Calculated properties

At the DFT-PBEsol level, the monoclinic Cr2AgS4(001) surface (space group C2/m) (d_slab = 5.3 Å) shows a surface energy of 0.73 J/m².